{"formula": "amorphous InGaZnO4 cooled from the melt at 270 K/ps", "case": "O atom (bonded to 1 Ga and 2 Zn; 3.01 Å from the defect) at an O vacancy holding one H (charge -1; as H on metal; the missing O was bonded to 2 In and 2 Ga; nearest metals Ga at 2.1 Å, In at 2.4 Å, Ga at 2.4 Å, In at 2.8 Å and In at 3.2 Å)", "xc": "r2SCAN", "remark": "not checked against measurements; a learned potential made the glass; it may ionize in a larger cell; metals trap two of the electrons, and in HSE06 such forms are almost never as stable as charge +1; includes a lasting rearrangement of the glass; without the cell's charged background, about 0.2 eV higher per unit of positive charge; with the core hole its sign may differ", "initial-state O 1s binding-energy shift (relative to its element's mean in the defect-free film) [eV]": -0.98, "initial-state O 1s binding-energy shift (relative to the same atom without the defect) [eV]": -0.51}